coincidence interface of Si-terminated CoSi2(111) with β-Si3N4(0001), domain-matched at 4:1 surface unit cells, 0° twist, Si3N4 carrying strains of -1.2% and -1.2%
functional: DFT-r2SCAN
remark: not checked against measurements; an idealized interface
work of cleavage in CoSi2, interfacial layer retained at the interface: 3.13 J/m2